Simulation summary

An O atom (neighbours Zn at 1.89 Å (which has 4 O), Zn at 1.92 Å (4 O), In at 2.03 Å (6 O)) in InGaZnO4 (amorphous, low density, 4.75 g/cm³) (quenched structure 7, no defects, broadening of 1 eV, energy axis shifted so the ZnO peak matches experiment) was studied in r2SCAN with half a core hole (remark: such values missed their lab check; a learned potential made the glass), where its oxygen K-edge photoabsorption onset (defined by σ reaching 0.25 Mb) equals 531.33 eV, its centre of gravity of the oxygen K-edge X-ray absorption spectrum over 528–548 eV equals 538.78 eV, its X-ray absorption peak energy E_p (O K edge, 1st of 3 peaks) equals 536.3 eV, its O K-edge XAS peak position (peak 2 of 3) equals 539.2 eV and its energy position of peak 3 of 3 in the O K-edge absorption spectrum equals 545.8 eV.
Within LAK with a full core hole on r2SCAN geometries, an O atom (neighbours Ga at 1.90 Å (which has 5 O), In at 2.16 Å (5 O), In at 2.17 Å (6 O); 3.92 Å from the defect) at an O vacancy (charge 0; the missing O was bonded to 1 In and 2 Ga; nearest metals Ga at 1.4 Å, Ga at 1.7 Å, In at 2.3 Å, Ga at 3.5 Å and Zn at 3.6 Å) in amorphous mixed oxide of indium, gallium and zinc in the atomic proportions 2:3:1 (spectral broadening 1 eV, measured ZnO peak used as the energy calibration standard) (remark: such values missed their lab check; a learned potential made the glass) is found to have an oxygen K-edge photoabsorption onset (defined by σ reaching 0.25 Mb) of 531.85 eV, a centre of gravity of the oxygen K-edge X-ray absorption spectrum over 528–548 eV of 538.23 eV, a X-ray absorption peak energy E_p (O K edge, 1st of 3 peaks) of 533.7 eV, an O K-edge XAS peak position (peak 2 of 3) of 537.5 eV and an energy position of peak 3 of 3 in the O K-edge absorption spectrum of 542.0 eV.
Within r2SCAN with half a core hole, the O atom (of those within 4 Å) whose 1s level changes most at an O vacancy (charge 0) in amorphous In-Ga-Zn oxide (In:Ga:Zn = 1:3:2) (remark: such values missed their lab check; a learned potential made the glass; some sites include a lasting rearrangement of the glass) is found to have a photon energy at which the O K-edge absorption cross-section rises to 0.25 Mb (mean of the 4 sites where the absorber is bonded to 1 In, 2 Ga and 1 Zn, 1 eV broadening, calibrated on the experimental ZnO peak) of 531.99 eV, a photon energy at which the O K-edge absorption cross-section rises to 0.25 Mb (mean of the 3 sites where the absorber is bonded to 1 In, 1 Ga and 1 Zn, 1 eV broadening, calibrated on the experimental ZnO peak) of 531.97 eV, a normalized first moment of the O K-edge absorption spectrum over 528–548 eV (1 eV broadening, calibrated to the measured ZnO peak, 32-site average) of 539.00 eV, an O K-edge XANES centroid energy (min. of 32 sites, range 528–548 eV, broadening 1 eV, calibrated to the expt. ZnO peak) of 538.56 eV and a normalized first moment of the O K-edge XAS over 528–548 eV (1 eV broadening, energy axis aligned to the experimental ZnO peak, highest of 32 sites) of 539.47 eV.
Within LAK with a full core hole on r2SCAN geometries, an O atom (neighbours Ga at 1.83 Å (which has 4 O), In at 2.07 Å (4 O), In at 2.13 Å (6 O)) in amorphous In-Ga oxide (In:Ga = 1:2) (defect-free, quenched sample 1, 1 eV broadening, energy scale calibrated to ZnO's measured peak) (remark: such values missed their lab check; a learned potential made the glass) is found to have an oxygen K-edge photoabsorption onset (defined by σ reaching 0.25 Mb) of 532.17 eV, a centre of gravity of the oxygen K-edge X-ray absorption spectrum over 528–548 eV of 538.25 eV, a X-ray absorption peak energy E_p (O K edge, 1st of 2 peaks) of 533.7 eV and an O K-edge XAS peak position (peak 2 of 2) of 536.6 eV.
Within r2SCAN with half a core hole, the mean spectrum of 8 random O atoms in amorphous In-Zn mixed oxide with a molar In-to-Zn ratio of 1:2 (quenched structure 1, no defects, broadening of 1 eV, energy axis shifted so the ZnO peak matches experiment) (remark: such values missed their lab check; a learned potential made the glass) is found to have an oxygen K-edge photoabsorption onset (defined by σ reaching 0.25 Mb) of 531.38 eV, a centre of gravity of the oxygen K-edge X-ray absorption spectrum over 528–548 eV of 538.50 eV, a X-ray absorption peak energy E_p (O K edge, 1st of 2 peaks) of 534.2 eV and an O K-edge XAS peak position (peak 2 of 2) of 537.1 eV.
Within LAK with a full core hole on r2SCAN geometries, an O atom (neighbours Ga at 1.90 Å (which has 5 O), Zn at 1.99 Å (4 O), Zn at 2.01 Å (4 O), Zn at 2.03 Å (4 O)) in amorphous Ga-Zn mixed oxide with a molar Ga-to-Zn ratio of 2:1 (quenched structure 6, no defects, broadening of 1 eV, energy axis shifted so the ZnO peak matches experiment) (remark: such values missed their lab check; a learned potential made the glass) is found to have an oxygen K-edge photoabsorption onset (defined by σ reaching 0.25 Mb) of 532.36 eV, a centre of gravity of the oxygen K-edge X-ray absorption spectrum over 528–548 eV of 538.88 eV, a X-ray absorption peak energy E_p (O K edge, 1st of 3 peaks) of 534.2 eV, an O K-edge XAS peak position (peak 2 of 3) of 537.8 eV and an energy position of peak 3 of 3 in the O K-edge absorption spectrum of 542.1 eV.
The mean spectrum of 8 random O atoms in amorphous mixed oxide of indium, gallium and zinc in the atomic proportions 3:2:1 (quenched structure 6, no defects, broadening of 1 eV, energy axis shifted so the ZnO peak matches experiment) was studied in r2SCAN with a full core hole (remark: such values missed their lab check; a learned potential made the glass), where its oxygen K-edge photoabsorption onset (defined by σ reaching 0.25 Mb) equals 531.70 eV, its centre of gravity of the oxygen K-edge X-ray absorption spectrum over 528–548 eV equals 538.50 eV and its photon energy hν of the single maximum in the O K-edge photoabsorption cross-section equals 533.4 eV.
An O atom (neighbours Zn at 1.93 Å (which has 4 O), Zn at 1.99 Å (4 O), In at 2.07 Å (6 O)) in amorphous In-Zn mixed oxide with a molar In-to-Zn ratio of 5:1 (quenched structure 2, no defects, broadening of 1 eV, energy axis shifted so the ZnO peak matches experiment) was studied in r2SCAN with a full core hole (remark: such values missed their lab check; a learned potential made the glass), where its oxygen K-edge photoabsorption onset (defined by σ reaching 0.25 Mb) equals 531.20 eV, its centre of gravity of the oxygen K-edge X-ray absorption spectrum over 528–548 eV equals 538.26 eV, its X-ray absorption peak energy E_p (O K edge, 1st of 5 peaks) equals 533.7 eV, its O K-edge XAS peak position (peak 2 of 5) equals 535.4 eV, its energy position of peak 3 of 5 in the O K-edge absorption spectrum equals 538.4 eV and its O K-edge NEXAFS peak position (4th of 5) equals 543.6 eV.
Within LAK with a full core hole on r2SCAN geometries, an O atom (neighbours Ga at 1.78 Å (which has 3 O), Zn at 1.94 Å (4 O), Zn at 2.05 Å (4 O); 2.56 Å from the defect) at an O vacancy (charge +2; the missing O was bonded to 1 Ga and 2 Zn; nearest metals Zn at 2.1 Å, Zn at 2.1 Å, Ga at 2.5 Å, Zn at 2.9 Å and Zn at 3.3 Å) in amorphous Ga-Zn mixed oxide with a molar Ga-to-Zn ratio of 1:2 (spectral broadening 1 eV, measured ZnO peak used as the energy calibration standard) (remark: such values missed their lab check; a learned potential made the glass; includes a lasting rearrangement of the glass) is found to have an oxygen K-edge photoabsorption onset (defined by σ reaching 0.25 Mb) of 531.31 eV, a centre of gravity of the oxygen K-edge X-ray absorption spectrum over 528–548 eV of 538.38 eV, a X-ray absorption peak energy E_p (O K edge, 1st of 3 peaks) of 532.8 eV, an O K-edge XAS peak position (peak 2 of 3) of 534.9 eV and an energy position of peak 3 of 3 in the O K-edge absorption spectrum of 540.1 eV.
An O atom (neighbours Ga at 1.81 Å (which has 4 O), Zn at 1.89 Å (4 O), Ga at 1.90 Å (3 O); 2.96 Å from the defect) at an O vacancy (charge 0; the missing O was bonded to 1 Ga and 2 Zn; nearest metals Ga at 1.5 Å, Zn at 1.8 Å, Zn at 2.1 Å, Ga at 2.8 Å and Ga at 3.3 Å) in amorphous Ga-Zn mixed oxide with a molar Ga-to-Zn ratio of 1:1 (spectral broadening 1 eV, measured ZnO peak used as the energy calibration standard) was studied in r2SCAN with a full core hole (remark: such values missed their lab check; a learned potential made the glass), where its oxygen K-edge photoabsorption onset (defined by σ reaching 0.25 Mb) equals 532.22 eV, its centre of gravity of the oxygen K-edge X-ray absorption spectrum over 528–548 eV equals 538.89 eV, its X-ray absorption peak energy E_p (O K edge, 1st of 3 peaks) equals 535.6 eV, its O K-edge XAS peak position (peak 2 of 3) equals 539.3 eV and its energy position of peak 3 of 3 in the O K-edge absorption spectrum equals 546.5 eV.
Within r2SCAN with a full core hole, an O atom (neighbours Ga at 1.89 Å (which has 4 O), Zn at 1.92 Å (3 O), Zn at 2.15 Å (4 O), Zn at 2.25 Å (5 O)) in amorphous Ga-Zn mixed oxide with a molar Ga-to-Zn ratio of 1:5 (quenched structure 3, no defects, broadening of 1 eV, energy axis shifted so the ZnO peak matches experiment) (remark: such values missed their lab check; a learned potential made the glass) is found to have an oxygen K-edge photoabsorption onset (defined by σ reaching 0.25 Mb) of 532.17 eV, a centre of gravity of the oxygen K-edge X-ray absorption spectrum over 528–548 eV of 538.20 eV and a photon energy hν of the single maximum in the O K-edge photoabsorption cross-section of 534.0 eV.
Within LAK with a full core hole on r2SCAN geometries, an O atom (neighbours In at 2.06 Å (which has 5 O), In at 2.17 Å (6 O), In at 2.25 Å (6 O), In at 2.30 Å (5 O)) in amorphous In-Zn mixed oxide with a molar In-to-Zn ratio of 2:1 (quenched structure 7, no defects, broadening of 1 eV, energy axis shifted so the ZnO peak matches experiment) (remark: such values missed their lab check; a learned potential made the glass) is found to have an oxygen K-edge photoabsorption onset (defined by σ reaching 0.25 Mb) of 531.54 eV, a centre of gravity of the oxygen K-edge X-ray absorption spectrum over 528–548 eV of 538.49 eV, a X-ray absorption peak energy E_p (O K edge, 1st of 4 peaks) of 533.4 eV, an O K-edge XAS peak position (peak 2 of 4) of 538.5 eV, an energy position of peak 3 of 4 in the O K-edge absorption spectrum of 541.5 eV and an O K-edge NEXAFS peak position (4th of 4) of 545.2 eV.
Within LAK with a full core hole on r2SCAN geometries, an O atom (neighbours Ga at 1.84 Å (which has 5 O), In at 2.10 Å (5 O), In at 2.52 Å (7 O), In at 2.57 Å (6 O)) in amorphous In-Ga oxide (In:Ga = 2:1) (defect-free, quenched sample 4, 1 eV broadening, energy scale calibrated to ZnO's measured peak) (remark: such values missed their lab check; a learned potential made the glass) is found to have an oxygen K-edge photoabsorption onset (defined by σ reaching 0.25 Mb) of 531.39 eV, a centre of gravity of the oxygen K-edge X-ray absorption spectrum over 528–548 eV of 538.46 eV, a X-ray absorption peak energy E_p (O K edge, 1st of 4 peaks) of 532.9 eV, an O K-edge XAS peak position (peak 2 of 4) of 537.5 eV, an energy position of peak 3 of 4 in the O K-edge absorption spectrum of 541.7 eV and an O K-edge NEXAFS peak position (4th of 4) of 545.2 eV.
Within r2SCAN with a full core hole, the mean spectrum of 8 random O atoms in amorphous In-Ga-Zn oxide (In:Ga:Zn = 1:1:2) (defect-free, quenched sample 8, 1 eV broadening, energy scale calibrated to ZnO's measured peak) (remark: such values missed their lab check; a learned potential made the glass) is found to have an oxygen K-edge photoabsorption onset (defined by σ reaching 0.25 Mb) of 531.68 eV, a centre of gravity of the oxygen K-edge X-ray absorption spectrum over 528–548 eV of 538.43 eV, a X-ray absorption peak energy E_p (O K edge, 1st of 2 peaks) of 534.0 eV and an O K-edge XAS peak position (peak 2 of 2) of 538.2 eV.
The mean spectrum of 8 random O atoms in amorphous mixed oxide of indium, gallium and zinc in the atomic proportions 4:1:1 (quenched structure 5, no defects, broadening of 1 eV, energy axis shifted so the ZnO peak matches experiment) was studied in r2SCAN with half a core hole (remark: such values missed their lab check; a learned potential made the glass), where its oxygen K-edge photoabsorption onset (defined by σ reaching 0.25 Mb) equals 531.55 eV, its centre of gravity of the oxygen K-edge X-ray absorption spectrum over 528–548 eV equals 538.50 eV, its X-ray absorption peak energy E_p (O K edge, 1st of 2 peaks) equals 533.7 eV and its O K-edge XAS peak position (peak 2 of 2) equals 539.0 eV.
An O atom (neighbours Zn at 1.97 Å (which has 4 O), In at 2.10 Å (6 O), In at 2.19 Å (4 O), In at 2.42 Å (7 O); 3.58 Å from the defect) at an O vacancy (charge 0; the missing O was bonded to 3 In and 1 Ga; nearest metals In at 1.9 Å, In at 2.1 Å, In at 2.3 Å, Ga at 2.9 Å and Zn at 3.3 Å) in amorphous mixed oxide of indium, gallium and zinc in the atomic proportions 3:1:2 (spectral broadening 1 eV, measured ZnO peak used as the energy calibration standard) was studied in r2SCAN with half a core hole (remark: such values missed their lab check; a learned potential made the glass), where its oxygen K-edge photoabsorption onset (defined by σ reaching 0.25 Mb) equals 530.90 eV, its centre of gravity of the oxygen K-edge X-ray absorption spectrum over 528–548 eV equals 538.44 eV, its X-ray absorption peak energy E_p (O K edge, 1st of 4 peaks) equals 533.7 eV, its O K-edge XAS peak position (peak 2 of 4) equals 536.7 eV, its energy position of peak 3 of 4 in the O K-edge absorption spectrum equals 541.6 eV and its O K-edge NEXAFS peak position (4th of 4) equals 546.8 eV.